First-principles data

ordered Mg0.1875Hg0.0625Zn0.75Te in #119 was studied in a fit to the RPA's screening (on r2SCAN's bands), where its reciprocal screening length equals 1.15 Å⁻¹.
Within r2SCAN, the (130) surface of Ir1 O4 Ru1 in #65 is found to have a work function of 5.63 eV.
Within r2SCAN, a neutral missing bismuth atom in alpha-BiTaO4 (bismuth-rich environment) is found to have an E_f of 6.84 eV.
Within r2SCAN, the (10-14) surface of Ag3 Pd4 in #166 is found to have a surface energy γ of 1.35 J m-2.